Calculated properties

[r2SCAN] NiPtGe2 (space group P21/m): enthalpy of formation = -0.38 eV per atom